1. Sc2InN3 [I4/mmm], V_In (q = 0), 30-atom supercell: r2SCAN meta-GGA (remark: doubtful: the moment doesn't fit the electron count, so bands are partly filled on this k-mesh) net spin magnetic moment per cell 2.731 μB, largest local magnetic moment (spin contribution) 0.284 μB